Computed values

Q: What does r²SCAN+rVV10 give for a polar Pca2_1 Hf$_{0.5}$Zr$_{0.5}$O$_{2}$(001) slab between the (110) faces of two molybdenum electrodes shorted together (8 cation planes thick, ordered alloy, bcc Mo strained to fit the film, abrupt single-domain model, polarization counted from cubic fluorite, with Ta in place of all the outermost cations and 1/2 O added for each outermost cation at its top interface, polarized toward the top interface) (remark: not checked against measurements)?
A: The polarization along the film normal for the mid-film structure at zero electric field, with respect to cubic fluorite is 52.4 μC cm⁻², the D-field in the middle of the film is 51.4 μC cm⁻², the relative change in out-of-plane lattice spacing from bulk to film center at the same in-plane lattice is 0.0 % and the mean cation–anion relative polar displacement along the plane normal in the bulk is 0.29 angstrom.